DFT results

The band of the bend of CH bonded to two C and Ru (mixed with the C-C stretch of CH bonded to two C and Ru; the 4th highest in wavenumber of 6 such; 2 modes per cell) at the reacting site before the step O-Ru(C5H5)(CO)2* + H2O → O-Ru(OH)(CO)2* + CpH (earlier: RuCpEt(CO)2 binds at O-H and loses Et as C2H6) on alpha-cristobalite SiO₂ (101) surface carrying 4.9 × 10¹⁴ single silanols/cm² (cell area 1.6 nm²) was studied in rev-vdW-DF2 (remark: not checked against measurements), where its out-of-plane IR intensity per cell equals 11 km/mol.